AlC2STi4 [P-6m2, no. 187] | MACE-MPA-0 (machine-learned potential) | volume per atom: 13.2 Å3/atom